First-principles data

With HSE, we obtain for a Cu_i center in TiO2 glass (mean over sites) (remark: this method missed its lab check; a learned potential made the glass) a vertical level position in the gap measured from EV, charge change +3 to +2 of 2.11 eV, a vertical defect level below Ec, charge state +3 to +2 of 2.14 eV, a vertical level position in the gap measured from EV, charge change +2 to +1 of 3.78 eV, a vertical defect level below Ec, charge state +2 to +1 of 0.46 eV, a vertical level position in the gap measured from EV, charge change +1 to +2 of 1.11 eV and a vertical defect level below Ec, charge state +1 to +2 of 3.13 eV.